DFT results

Calculations on the reaction Al-O + CH3OH → Al-OCH3 + H-O of one molecule with one Al-O bond in amorphous LaAlO3 (at one 1.75 Å bond picked as typical, with the attacked Al bonded to 4 O, and the leaving O to 2 Al and 2 La at angles of 85°, 121° and 126° to the bond, with the molecule beside it, before it reacts) with r2SCAN+rVV10 (remark: a learned potential made the glass; other bonds change too) yield a leaving-group distance d(Al–O_lg) at the attacked Al of 1.75 angstrom, an Al–O distance (attacked atom to the molecule's O) of 3.00 angstrom, a d(O_molecule–H_transferred) of 1.03 angstrom and a leaving O–transferred H separation of 1.47 angstrom.
With r2SCAN+rVV10, we obtain for the reaction Al-O + H2 → Al-H + H-O of one molecule with one Al-O bond in amorphous-phase Al₃O₃N (at one 1.84 Å bond picked as typical, with the attacked Al bonded to 3 O and 1 N, and the leaving O to 3 Al at angles of 112° and 141° to the bond, in the product) (remark: a learned potential made the glass; other bonds change too; the molecule falls apart with no barrier) a leaving-group distance d(Al–O_lg) at the attacked Al of 2.88 angstrom, a d(Al–H) between the attacked atom and the attacking atom from the molecule of 1.75 angstrom, an internuclear distance r between the attacking and transferred H atoms of the molecule of 1.17 angstrom and a leaving O–transferred H separation of 1.02 angstrom.
With r2SCAN+rVV10, we obtain for the reaction Al-O + H2 → Al-H + H-O of one molecule with one Al-O bond in amorphous-phase Zr₂Al₂O₇ (one low-TS site: 1.81 Å Al–O bond, target Al with 5 O nearest neighbours, departing O with 1 Al and 2 Zr nearest neighbours at angles of 101° and 125° to the bond, after reaction (product)) (remark: a learned potential made the glass; other bonds change too; the attacked bond doesn't fully break) a leaving-group distance d(Al–O_lg) at the attacked Al of 1.92 angstrom, a d(Al–H) between the attacked atom and the attacking atom from the molecule of 1.90 angstrom, an internuclear distance r between the attacking and transferred H atoms of the molecule of 2.00 angstrom and a leaving O–transferred H separation of 0.98 angstrom.